{"formula": "a single Mn adatom at a close-packed step of Ag(100)", "xc": "r2SCAN+rVV10", "remark": "this method missed its lab check on metal adatoms", "adsorption energy at the step's foot, from the free atom (negative if bound) [eV]": -2.708}
{"formula": "single Zn adatom at a type-A step edge (square microfacet) of Hf(0001)", "xc": "r2SCAN+rVV10", "remark": "this method missed its lab check on metal adatoms; the program warned about an electronic state; the slab's magnetism may be an artefact", "adsorption energy at the step's foot, from the free atom (negative if bound) [eV]": -2.446}
{"formula": "single Pd adatom at a type-A step edge (square microfacet) of Re(0001)", "xc": "GGA-PBEsol", "remark": "the same calculation in r2SCAN+rVV10 missed its lab check on metal adatoms", "adsorption energy at the step's foot, from the free atom (negative if bound) [eV]": -5.512}
{"formula": "Al/Rh(111) (single adatom, B step, triangular microfacet)", "xc": "GGA-PBEsol", "remark": "the same calculation in r2SCAN+rVV10 missed its lab check on metal adatoms", "adsorption energy at the step's foot, from the free atom (negative if bound) [eV]": -5.687}